compound & space group & method & average volume per atom [A^3/atom] \\
\hline
ZrTi3O8 & Pc & HSE06 & 11 \\
Pd2Au3 & Cmcm & r²SCAN & 16 \\